At the RPBE level, an N DB with two Ga back bonds and one Al back bond near the Si3N4/Al0.25Ga0.75N interfaces on the polar faces (1.0 Å into the Al0.25Ga0.75N from interface 2, the N face, (000-1), of Al0.25Ga0.75N against Si3N4, total charge 0, reaction: N-H + H′2 → N-H′ + HH′) (remark: one path at one site in one model; an end point may not be fully relaxed; more than one step, with one saddle converged; not checked against measurements) shows an ETS − [E(neutral passivated site) + E(H2, gas)] of 2.83 eV.
According to RPBE, the •Ga≡N3 defect near the interface of SiO2 on polar-face GaN (0.7 Å into the GaN from interface 1, the Ga face, (0001), of GaN against SiO2, total charge 0, reaction: Ga-H + H′2 → Ga-H′ + HH′) (remark: one path at one site in one model; an end point may not be fully relaxed; more than one step, with one saddle converged; not checked against measurements) has an ETS − [E(neutral passivated site) + E(H2, gas)] of 1.50 eV.